Simulation summary

Cs2 Pa1 S6 Sc2 (space group C2/m, #12) was studied in r2SCAN+rVV10 shifted to the HSE06 gap, where its b-axis refractive index at 589 nm equals 2.06, its refractive index n at 5° from [100] (λ = 589 nm) equals 2.11 and its refractive index approximately perpendicular to (001) at a wavelength of 589 nm equals 2.12.

Ag6OF4 (space group Cc) was studied in r2SCAN shifted to the HSE06 gap, where its refractive index n at 37° from [100] (λ = 589 nm) equals 2.47, its refractive index n for 589 nm light polarised at 49° to the c axis equals 2.98 and its b-axis refractive index at 589 nm equals 2.82.

In1 La2 O6 Sc1 (space group P2₁/c, #14) was studied in r2SCAN shifted to the HSE06 gap, where its refractive index approximately perpendicular to (001) at a wavelength of 589 nm equals 2.04, its b-axis refractive index at 589 nm equals 2.07 and its refractive index n at 4° from [100] (λ = 589 nm) equals 2.08.

Cr1 S6 Sc1 Y2 (space group P2₁/c, #14) was studied in r2SCAN shifted to the HSE06 gap, where its refractive index n at 27° from [100] (λ = 589 nm) equals 2.98, its b-axis refractive index at 589 nm equals 3.15 and its refractive index n for 589 nm light polarised at 60° to the c axis equals 3.21.

C₁₇H₁₆ClCuN₃O₂ (space group P2₁, #4) was studied in r2SCAN+rVV10 shifted to the HSE06 gap, where its b-axis refractive index at 589 nm equals 1.62, its refractive index n at 33° from [100] (λ = 589 nm) equals 1.82 and its refractive index n for 589 nm light polarised at 33° to the c axis equals 1.91.

Na2V3O5(PO4)2 (space group Pccn) was studied in r2SCAN+U shifted to the HSE06 gap, where its refractive index n_a at 589 nm equals 2.30, its b-axis refractive index at 589 nm equals 1.92 and its refractive index along the c axis at 589 nm equals 2.02.

Ca3Rh2H12 (space group P-3m1) was studied in r2SCAN shifted to the HSE06 gap, where its refractive index at 589 nm (E ⊥ c) equals 2.20 and its refractive index along the c axis at 589 nm equals 2.24.

Within r2SCAN shifted to the HSE06 gap, Li5 O5 Ta1 (space group C2/m, #12) is found to have a b-axis refractive index at 589 nm of 1.84, a refractive index n at 19° from [100] (λ = 589 nm) of 1.85 and a refractive index n for 589 nm light polarised at 37° to the c axis of 1.87.